LaTeO4F (110) surface (space group C2/m), 11.8 Å film by SG4 => IP 8.50 eV
Mo4Ta5 (100) surface (space group I4/mmm), 9.6 Å film by PBEsol => calculated electronic band gap 0.00 eV
RhAl8 (space group I4/mmm) by HSE06 (remark: doubtful: it includes the strain energy of another functional's geometry) => heat of formation -0.26 eV atom⁻¹
TiZrN2 (space group P4mm), C_{N} (site 1 of 8), 6.25% C by r²SCAN => D(E) averaged from about 0.4 eV below to about 0.4 eV above E_F 0.393 states/eV per atom
ThCr2Si2-type Ru2BaAs2 by PET-OMAD-S (machine-learned potential) => cell volume per atom 20.8 Å³ per atom
Zn4Pt2Sr (space group P42/mnm), neutral Va_{Pt}, 28-atom cell by AM05 => D(E) averaged from about 0.4 eV below to about 0.4 eV above E_F 0.315 states/eV per atom
NbTaO5 (space group Cc), Re_{Ta}, 1 in 4 by PBEsol => substitutional energy 5.42 eV
half-Heusler IrTaGe (110) surface, 6.3 Å film by r²SCAN => avg. NN distance r_NN 2.523 Å, height difference between the highest and lowest nuclei in the film 4.365 Å, shortest interatomic distance 2.463 Å
GaInAg2Au8 (space group C2/m) by HISS (remark: doubtful: it includes the strain energy of another functional's geometry) => mixing enthalpy with respect to Cmmm Au4AgGa and Cmmm Au4AgIn 2.156 meV atom⁻¹
AlIn3As4 (space group P-4m2), neutral Va_{As} (next to 2 Al and 2 In), 32-atom cell, from the pure elements by HSE06 (remark: doubtful: it includes the strain energy of another functional's geometry) => energy of formation 3.59 eV
Al3Ni4Hf (space group P4/mmm), Ga_{Al} (site 3 of 3), 1 in 12 by r2SCAN+SOC => D(E) averaged from about 0.4 eV below to about 0.4 eV above E_F 0.502 states/eV per atom
V2O3 (space group C2/m) by BLYP (remark: doubtful: it includes the strain energy of another functional's geometry) => heat of formation -2.38 eV atom⁻¹; vs measured: V2O3 (R-3c): formation enthalpy -299.4 kcal/mol, or -2.597 eV/atom (298 K)
CoAuO2 (10-10) surface (space group R-3m), 8.3 Å film by r²SCAN => largest atomic spin magnetic moment 2.287 Bohr magnetons
In5NP4 (11-20) surface (space group R3m), 4.0 Å film by r²SCAN => electron affinity χ 3.67 eV
millerite (NiS), (11-20) surface, 18.8 Å film by r²SCAN => D(E) averaged from about 0.2 eV below to about 0.2 eV above E_F 0.388 states/eV per atom
Zn2Zr4S (100) surface (space group C2/m), 4.4 Å film by PET-OMat-S (machine-learned potential) => surface energy γ 1.61 J/m²